First-principles data

PET-OMat-S (machine-learned potential) gives Ru2FeSn [Fm-3m] a formation energy of 0.01 eV/atom.